Simulation summary

At the r²SCAN level, RhO2 [P42/mnm] shows a sum of the 0 K compliance matrix elements S11 and S12 of 2.44 1/TPa, a 0 K compliance matrix element S13 of -0.78 1/TPa and a 0 K compliance matrix element S33 of 2.37 1/TPa.
At the r2SCAN+rVV10 level, CuZn2AlTe4 [I-42m] shows a √⟨u²⟩ per Cartesian component for Cu at 298 K of 0.127 Å, a √⟨u²⟩ per Cartesian component for Zn at 298 K of 0.120 Å, a √⟨u²⟩ per Cartesian component for Al at 298 K of 0.106 Å and a √⟨u²⟩ per Cartesian component for Te at 298 K of 0.101 Å.
At the r²SCAN level, half-Heusler HfPtSn (remark: signs depend on the cell's orientation) shows a linear electrooptic coefficient r41 (electronic only) of 1.27 pm/V.
According to r²SCAN, nalipoite (Li2NaO4P) has a phonon cutoff frequency of 1135 cm⁻¹, a highest Γ-point LO phonon wavenumber of 1135 cm⁻¹, a mean phonon frequency of 462 cm⁻¹, a θD (from mean phonon frequency) of 886 K, a largest phonon DOS gap of 294 cm⁻¹ and a zero-point vibrational energy of 85.9 meV/atom.